DFT results

Calculations on BaLaInO4 (space group Pca2_1, no. 29) with HSE06 yield a computed Eg^dir of 4.16 eV.

Calculations on monoclinic InTaO4 with HSE06 yield a magnetization M of 0.00 μB per atom.

With r2SCAN, we obtain for CaLa2Te4 (space group I-42d, no. 122) a ΔE for the lowest-energy site swap of two unlike atoms of 0.06 eV.

Calculations on LiRh3Zn4 (space group I4/mmm) with r2SCAN yield a compression modulus of 148 GPa.

With r2SCAN, we obtain for Sc3Fe8Al (space group P3m1, no. 156) a D_calc of 5.94 g cm⁻³, an energy relative to competing phases of 43 meV atom⁻¹, a cohesive energy per atom of 4.56 eV per atom and a density of states at the Fermi level of 0.60 per eV per atom.

With r2SCAN, we obtain for zinc-blende AlP (space group F-43m, no. 216) an Eb (hydrogenic donor) of 56.0 meV, an orbit radius of a donor electron in the hydrogenic model of 13.4 Å and a total (electronic + ionic) dielectric constant ε0 for screening of a point charge of 9.5.

Calculations on BaLa4Ti4O15 (space group P3c1, no. 158) with r2SCAN yield a flatness of the equilibrium crystal shape of 1.05.

With r2SCAN, we obtain for the (001) Ca2Ni3Ge2 surface (space group Pmma, no. 51) (spin polarisation off) a vacuum work function of 2.91 eV.

Calculations on Sr2NbO4 (space group Cmce, no. 64) with r2SCAN yield a magnetization M of 0.00 μB per atom.

Calculations on CuCdGaS3 (space group C2221) with HSE06+D3 yield a formation energy of -0.71 eV per atom.

With RPBE, we obtain for the (010) Pd4Ge surface (space group P-1, no. 2) an E_surf of 1.02 J m⁻².

Calculations on Y4Pt3Si (space group P2_1/m, no. 11) with r2SCAN yield a computed energy gap of 0.00 eV.

With r2SCAN, we obtain for Zr5Sn3S (space group P6_3/mcm, no. 193) a modulus of rigidity of 75 GPa and an E-modulus of 187 GPa.

With r2SCAN+rVV10, we obtain for Na2ReBr6 (space group R-3, no. 148) a magnetization M of 0.00 μB per atom.

With B3LYP, we obtain for Si16OS31 (space group C2) a mean atomic volume of 23.7 Å^3/atom.

With the study of adsorption in HSE06 (starting from r2SCAN's structures), we obtain for the (0001) La2AgAl3 surface (space group R-3m, no. 166) a ΔE_ads(OH) at the HSE06 level of -1.72 eV, a HSE06 ΔE_ads(Cl) of -2.46 eV and a HSE06-calculated ΔE_Cl* − ΔE_OH* of -0.74 eV.

With r2SCAN, we obtain for Mo9Se11 (space group P63/m) a compression modulus of 36 GPa.

With r2SCAN, we obtain for the (010) Ir3Si5 surface (space group P2_1/c, no. 14) an E_surf of 1.95 J m⁻².

With r2SCAN+rVV10, we obtain for LaLuSe3 (space group Cmcm) a magnetization M of 0.00 μB per atom.

Calculations on orthorhombic BaGeO3 with G0W0 from r2SCAN yield a computed Eg (G0W0) of 6.46 eV.

Calculations on GaOF (space group Pnma, no. 62) with HSE06 yield a mean atomic volume of 11.4 Å^3/atom.

Calculations on LiCaSb (space group F-43m, no. 216) with r2SCAN+rVV10 yield a magnetization M of 0.00 μB per atom.

Calculations on O on N's site in KGe2N3 (space group Cmc21) with a hydrogen-like model (on r2SCAN's band mass) (remark: a hydrogen-like estimate) yield a deepest defect level from the nearest band edge (HSE06) of 0.04 eV and an EC − ED of the dopant (HSE06) of 0.04 eV.

Calculations on MnVO4 (space group Cmcm, no. 63) with r2SCAN yield a mean atomic volume of 11.9 Å^3/atom.